crystal, symmetry, system, functional, result
tetragonal KSrSb, "P4/nmm, tetragonal", -, AM05, electron effective mass 0.21 m_e
SrLaPt2P2, P-3m1, -, MS-PBEl, average volume per atom 22 Å3/atom
triclinic Cu₄Hg₂SiGeS₄Se₄, "P1, triclinic", P = 2 GPa, HSE06, average volume per atom 21 Å3/atom
In2Al6Sb5As3, P3m1, -0.5% biaxial strain in the (0001) plane, HSE06, calculated Eg (direct) 0.384 eV; median optical transition energy 4.331 eV